DFT results

When Ca5Cu4S7 (space group P63/mmc) is calculated with r²SCAN, the volume per atom is 19.3 Å³ per atom.